Simulation summary

At the hybrid DFT (HSE06) level, interstitial Ru in α-Al2O3 in #167 (charge +1, spin 1/2, about Ci symmetry, nucleus: O with 4 Al at 1.86 to 2.06 Å and 1 Ru at 2.23 Å, 2.23 Å from the atom with the most spin, mean of 2 alike) (remark: the sign means little, as η is near 1) shows a ¹⁷O NQCC of 1.49 MHz and an EFG asymmetry (Vxx − Vyy)/Vzz of 0.92.